Computed values

When trigonal Cd3Se5TeZn3 (space group P3m1) ((0001) in-plane biaxial strain of -0.8%) is calculated with MS-PBEl, the electron effective mass m* is 0.09 m_0.